Computed values

With PBEsol, we obtain for rhombohedral ScAlTe3 (R-3) an E_form of -0.8 eV per atom.